{"compound": "non-crystalline Ga-Zn oxide of metal composition Ga:Zn = 1:1", "system": "O atom (bonded to 4 Zn; 3.29 Å from the defect) at an O vacancy holding one H (charge -1; as H on metal; the missing O was bonded to 2 Ga and 2 Zn; nearest metals Zn at 1.9 Å, Ga at 2.1 Å, Ga at 2.1 Å, Zn at 2.2 Å and Zn at 3.2 Å)", "method": "LAK on r²SCAN geometries", "remark": "such values missed their lab check; a learned potential made the glass; metals trap two of the electrons, and in HSE06 such forms are almost never as stable as charge +1", "NQCC C_Q for ¹⁷O [MHz]": -1.46}
{"compound": "baddeleyite-type hafnia", "system": "complex formed by Mg at the Hf position and Si at the Hf position, charge -2, atom: Si with 4 O at 1.64 to 1.70 Å, part of the defect", "method": "HSE06 ΔSCF on r²SCAN geometries", "remark": "such values missed their lab check; the frozen core may make Si's shifts 10 to 20% too large", "Si 2p core-level binding energy shift relative to substitutional Si on the Hf site in charge state 0 [eV]": -0.73}
{"compound": "tetragonal (P42/nmc) Hf0.5Zr0.5O2 with Al on 6.25% of the cation sites, Ga on 6.25% of the cation sites and compensating vacancies on 3.12% of the O sites", "system": "stress-free, one quasi-random Hf14Zr14Al2Ga2O62 cell", "method": "DFT (LDA)", "remark": "not checked against measurements; the tetragonal cell is distorted, and is tetragonal only on average", "one third of the trace of the optical dielectric tensor": 5.08}
{"compound": "conversion of Ti(CH3CH(CH2)CH3)Cl3* to TiCl3* plus CH3CH(CH2)CH3* on the Al3Ti(110) slab terminated by aluminum", "method": "harmonic transition-state theory on optB88-vdW//rev-vdW-DF2", "remark": "the same calculation in rev-vdW-DF2 missed its lab check on barriers", "log₁₀ of the forward rate constant kf (s⁻¹) at 200 °C": 7.9, "log₁₀ of the forward rate constant kf (s⁻¹) at 300 °C": 8.9, "log₁₀ of the forward rate constant kf (s⁻¹) at 400 °C": 9.7, "300 °C reverse rate constant per site at unit coverages, log10(k/s⁻¹)": 9.7}
{"compound": "CH2NH2/Mo(321) adsorption system", "method": "RPBE//rev-vdW-DF2", "remark": "the same calculation in rev-vdW-DF2 missed its lab check", "E_form (ref. CH4(g), NH3(g), H2(g)) [eV]": 0.48}
{"compound": "perovskite SrTiO3:Ba (1 Ba_Sr per 4 f.u.)", "system": "(111) film at -2% biaxial strain, space group Pm, pseudocubic axes a ≤ b ≤ c", "method": "r²SCAN+rVV10", "remark": "not checked against measurements; for one orientation of the dopants", "cell length a [Å]": 3.886, "b-axis length [Å]": 3.887, "lattice parameter c [Å]": 3.887, "V per formula unit [Å3]": 58.68, "mean bridging-anion bond angle between neighbouring octahedra [°]": 177.6, "largest deviation of α, β or γ from 90° [°]": 1.2}
{"compound": "amorphous InGaZnO4 of low density (5.24 g/cm³)", "system": "Ga atom (neighbours O at 1.83, 1.85 and 1.93 Å; H at 1.57 Å; nearest metal Ga at 2.99 Å; 1.57 Å from the defect) at an O vacancy holding two H (charge 0; as two H on metals; the missing O was bonded to 2 Ga and 1 Zn; nearest metals Zn at 1.7 Å, Ga at 2.0 Å, Ga at 2.7 Å, Zn at 2.8 Å and Zn at 3.5 Å)", "method": "HSE06 on r²SCAN geometries", "remark": "such values missed their lab check; a learned potential made the glass; includes a lasting rearrangement of the glass; the sign means little, as η is near 1", "gallium-71 quadrupolar coupling C_Q [MHz]": 17.7, "quadrupolar asymmetry parameter ηQ": 0.90}
{"compound": "pair of neutral S and Ga atoms in vacuum", "system": "lowest electronic state found, relative to the separate atoms", "method": "scalar-relativistic MP2", "remark": "not checked against measurements", "two-body interaction energy at 0.2 Å separation [eV]": 9372.4, "two-body interaction energy at 0.25 Å separation [eV]": 5840.6, "two-body interaction energy at 0.3 Å separation [eV]": 3775.9, "two-body interaction energy at 0.35 Å separation [eV]": 2540.5, "two-body interaction energy at 0.4 Å separation [eV]": 1782.8, "two-body interaction energy at 0.45 Å separation [eV]": 1300.1}